formula & symmetry & method & remark & onset of direct absorption at 1 per μm [eV] & calculated onset above band gap [eV] & onset of direct absorption at 10 per μm [eV] & direct absorption at 589 nm [per μm] & efficiency of an ideal solar cell 0.5 μm thick by direct absorption [%] \\
\hline
rhombohedral Al$_{2}$TlNaCl$_{8}$ & R$\bar{3}$, No. 148 & r2SCAN shifted to the HSE06 gap with spin–orbit coupling & - & 5.94 & 0.00 & 5.94 & 0.00 & 0.0 \\
CsPaH2F8 & P-3 & r2SCAN shifted to the HSE06 gap with spin–orbit coupling & - & 7.16 & 0.68 & 7.91 & 0.00 & 0.0 \\
monoclinic Bi$_{2}$YNa$_{3}$S$_{6}$ & C2/m, No. 12 & r2SCAN shifted to the HSE06 gap & - & 3.28 & 0.52 & 3.39 & 0.00 & 2.4 \\
rhombohedral W$_{2}$Fe$_{2}$Ca$_{3}$O$_{12}$ & R3m, No. 160 & r2SCAN+U shifted to the HSE06 gap & - & 3.05 & 0.08 & 3.86 & 0.00 & 3.1 \\
monoclinic CaLi$_{2}$Br$_{4}$ & C2/m, No. 12 & r2SCAN+rVV10 shifted to the HSE06 gap & - & 6.04 & 0.11 & 6.45 & 0.00 & 0.0 \\
LiSrPO4 & P61 & r2SCAN shifted to the HSE06 gap & - & 7.94 & 0.88 & 8.56 & 0.00 & 0.0 \\
CsLiSO4 & Pnma & r2SCAN shifted to the HSE06 gap & - & 8.19 & 1.06 & 8.83 & 0.00 & 0.0 \\
K2MnSnBr6 & R-3 & r2SCAN+U+rVV10 shifted to the HSE06 gap & - & 3.43 & 0.18 & 3.70 & 0.00 & 1.5 \\
triclinic Nb$_{5}$InCa$_{10}$O$_{24}$ & P1, No. 1 & r2SCAN shifted to the HSE06 gap & - & 4.87 & 0.36 & 5.29 & 0.00 & 0.0 \\
Cs2PaBr5F & I4mm & r2SCAN+rVV10 shifted to the HSE06 gap & - & 4.42 & 1.10 & 6.39 & 0.00 & 0.1 \\
orthorhombic CuTlFrF$_{6}$ & Imma, No. 74 & r2SCAN shifted to the HSE06 gap & - & 3.41 & 0.31 & 3.53 & 0.00 & 1.4 \\
trigonal NpGaYO$_{6}$ & P$\bar{3}$1c, No. 163 & r2SCAN shifted to the HSE06 gap & - & 3.83 & 0.05 & 4.67 & 0.00 & 0.2 \\
orthorhombic CH$_{8}$BN & Pnma, No. 62 & r2SCAN+rVV10 shifted to the HSE06 gap & - & 7.84 & 0.13 & 8.50 & 0.00 & 0.0 \\
trigonal InScPbCl$_{6}$ & P312, No. 149 & r2SCAN shifted to the HSE06 gap with spin–orbit coupling & - & 3.82 & 0.11 & 3.93 & 0.00 & 0.2 \\
tetragonal CdAg$_{2}$I$_{4}$ & I$\bar{4}$2m, No. 121 & r2SCAN+rVV10 shifted to the HSE06 gap & - & 2.86 & 0.04 & 3.95 & 0.00 & 6.1 \\
hexagonal KPb$_{2}$C$_{2}$O$_{6}$F & P6$_{3}$/mmc, No. 194 & r2SCAN+rVV10 shifted to the HSE06 gap & - & 5.38 & 0.91 & 5.57 & 0.00 & 0.0 \\
monoclinic C$_{18}$H$_{12}$N$_{6}$O$_{4}$Zn & C2, No. 5 & r2SCAN+rVV10 shifted to the HSE06 gap & - & 4.46 & 0.07 & 4.59 & 0.00 & 0.0 \\
tetragonal W$_{4}$TbNa$_{5}$O$_{16}$ & I4$_{1}$/a, No. 88 & r2SCAN shifted to the HSE06 gap & 4f levels left out & 6.31 & 0.11 & 6.40 & 0.00 & 0.0 \\
orthorhombic WF$_{6}$ & Pnma, No. 62 & r2SCAN+rVV10 shifted to the HSE06 gap & - & 7.10 & 0.11 & 7.19 & 0.00 & 0.0 \\
monoclinic CaBr$_{2}$·2H$_{2}$O & C2/m, No. 12 & r2SCAN+rVV10 shifted to the HSE06 gap & - & 6.07 & 0.13 & 6.60 & 0.00 & 0.0 \\
trigonal AlYbLiCl$_{6}$ & P$\bar{3}$1c, No. 163 & r2SCAN shifted to the HSE06 gap & - & 3.40 & 0.01 & 3.48 & 0.00 & 1.7 \\
MgMnTe2 & P-4m2 & r2SCAN+rVV10 shifted to the HSE06 gap & - & 3.28 & 0.05 & 3.49 & 0.00 & 2.4 \\
natrochalcite-type Cu$_{2}$RbH$_{3}$Se$_{2}$O$_{10}$ & - & r2SCAN shifted to the HSE06 gap & - & 4.24 & 0.10 & 4.27 & 0.00 & 0.0 \\
rhombohedral InLi$_{2}$RbBr$_{6}$ & R$\bar{3}$, No. 148 & r2SCAN+rVV10 shifted to the HSE06 gap & - & 4.19 & 0.05 & 4.41 & 0.00 & 0.0 \\